DFT results

Calculations on a sheet of rhombohedral GeCr₂SiTe₆ (R3, no. 146) (number of layers: 1) with HSEsol yield an ionization potential of 5.3 eV.